DFT results

crystal & symmetry & case & functional & remark & result \\
\hline
WC (tungsten carbide) & No. 187 & interstitial boron, most favorable site, B 3-fold coordinated to C, μ_B referenced to B$_{2}$H$_{6}$ consumed and H$_{2}$ formed & PBEsol on rescaled r2SCAN geometries & not checked against measurements & solution energy without ZPE correction 0.77 eV; zero-point-corrected dissolution energy (zero-point term from r²SCAN) 0.47 eV \\
TaSi$_{2}$ (tantalum disilicide) & No. 180 & iron substitutional on tantalum & optB86b-vdW on r2SCAN geometries & not checked against measurements & solution energy of Fe relative to bulk Fe and bulk Ta 1.66 eV \\
interstitial Bi in amorphous TaC & - & seeded in the largest open-volume sites and relaxed, site-averaged & RPBE on r2SCAN geometries & not checked against measurements; a learned potential made the glass; the glass settled further at some sites & insertion energy relative to bulk Bi 2.52 eV \\
ZrSi$_{2}$ (zirconium disilicide) & No. 63 & interstitial beryllium & PBEsol on r2SCAN geometries & not checked against measurements & heat of solution of Be from bulk beryllium 0.91 eV \\
NbB$_{2}$ (niobium diboride) & No. 191 & interstitial gallium & DFT-r2SCAN & not checked against measurements; the ideal crystal is unstable in this method; it pushes an atom of B off its site & heat of solution of Ga from bulk gallium 8.21 eV \\
W2C & P-31m & interstitial Zn & PBEsol on r2SCAN geometries & not checked against measurements & heat of solution of Zn from bulk zinc 4.12 eV \\
Ta (tantalum) & No. 229 & substitutional yttrium & DFT-r2SCAN & not checked against measurements; may not be converged with the cell's size & heat of solution of Y from bulk yttrium 2.07 eV \\
TaC (tantalum carbide) & No. 225 & palladium substitutional on carbon & PBEsol on r2SCAN geometries & not checked against measurements & dissolution energy of Pd with bulk Pd and diamond as reference states 3.90 eV \\
Ti$_{2}$AlC & No. 194 & N trapped at a vacancy of Ti, N with 2 Al and 2 Ti neighbors, one Al having left its site to become an antisite on the Ti sublattice, including vacancy formation, N from NH$_{3}$ with H$_{2}$ as by-product, Ti chemical potential from pure Ti & RPBE on rescaled r2SCAN geometries & not checked against measurements & solution energy without ZPE correction 4.02 eV; zero-point-corrected dissolution energy (zero-point term from r²SCAN) 3.60 eV \\
TiSi (titanium monosilicide) & No. 62 & tantalum substitutional on titanium, element-rich limits at μ$_{i}$ = μ$_{i}$(pure element) or where a vacancy formation energy reaches zero, other compounds neglected & DFT-r2SCAN & not checked against measurements & Ta impurity formation energy in the Ti-rich limit, referenced to bulk Ta 0.49 eV; Ta impurity formation energy in the Si-rich limit, referenced to bulk Ta -1.12 eV \\
Nb dissolved interstitially in amorphous silicon nitride SiN:H with 20% H & - & q = +4, midgap Fermi level, mean over the most stable site in each supercell & DD-PBE0 on r2SCAN geometries & not checked against measurements; the glass is a bond-switching model; the guest binds to a flaw of the glass in some cells & incorporation energy relative to an isolated Nb atom -0.46 eV \\
Al$_{3}$Sc (scandium trialuminide) & No. 221 & antimony substitutional on aluminum, element-rich limits at μ$_{i}$ = μ$_{i}$(pure element) or where a vacancy formation energy reaches zero, other compounds neglected & DFT-r2SCAN & not checked against measurements & Sb impurity formation energy in the Al-rich limit, referenced to bulk Sb 0.90 eV; Sb impurity formation energy in the Sc-rich limit, referenced to bulk Sb 0.25 eV \\
TiSi$_{2}$ (titanium disilicide) & No. 63 & tin substitutional on silicon, lowest-energy inequivalent site & optB86b-vdW on r2SCAN geometries & not checked against measurements & solution energy of Sn relative to bulk Sn and bulk Si 1.33 eV \\
Mo3Si & Pm-3n & interstitial P, most stable site, P taken from P2 gas & RPBE on rescaled r2SCAN geometries & not checked against measurements & solution energy without ZPE correction 4.34 eV; zero-point-corrected dissolution energy (zero-point term from r²SCAN) 4.39 eV \\
IrSi (iridium monosilicide) & No. 62 & tantalum substitutional on silicon & optB86b-vdW on r2SCAN geometries & not checked against measurements & solution energy of Ta relative to bulk Ta and bulk Si 1.12 eV \\
CoSi (cobalt monosilicide) & No. 198 & P trapped at a vacancy of Si, P coordination: 7 Co + 6 Si, vacancy E$_{f}$ included, P ref.: PH$_{3}$ with H$_{2}$ evolved, Si ref.: pure element & r2SCAN+rVV10 on rescaled r2SCAN geometries & not checked against measurements & solution energy without ZPE correction 0.36 eV; zero-point-corrected dissolution energy (zero-point term from r²SCAN) 0.18 eV \\